First-principles data

| compound | symmetry | case | method | remark | result |
|---|---|---|---|---|---|
| silver indium tungstate | P2/c | hole-type charge carriers | HSE06 + SOC | The holes are so heavy that they may hop rather than move in bands, which the calculation assumes | S (600 K, doping 1e+18 cm⁻³) 822 μV/K; S (600 K, doping 1e+19 cm⁻³) 624 μV/K; S (600 K, doping 1e+20 cm⁻³) 426 μV/K; S (600 K, doping 1e+21 cm⁻³) 228 μV/K |
| Ba2CaPd3O6 | Fmmm | - | r2SCAN + SOC | - | number density of carriers of each sign without doping at 900 K 4.3e+16 cm^-3 |